amorphous SiO2 surface bearing 1.4 free OH groups per square nanometer, etch step (*O)2SiF2 + HF(g) → (*O)SiF3 + *OH (HF breaking the Si-O back bond; once the site has reacted with 1 HF), Si center, neighbors before reaction F (1.58 Å), F (1.58 Å), O (1.59 Å) and O (1.61 Å), scission of the 1.59 Å bond, 1.45 nm² cell
functional: HSE06-D3(BJ)//r²SCAN+rVV10 with a ωB97M-V cluster correction
remark: not checked against measurements; one patch of a glass that a learned potential made; one site of one small amorphous model; the surface is metastable, as it has a lower form
reactant adsorption energy (negative if bound): -0.48 eV